Computed values

r²SCAN run on CdF₆Th in Pmma, no. 51 finished: formation energy = -3.69 eV per atom
GGA-PBE run on Li5Mo3Ir7 in P3m1 finished: volume = 14.4 Å³ per atom